{"compound": "BaSrSn", "space_group": "F-43m", "method": "r2SCAN", "V/N [Å³ per atom]": 46.5}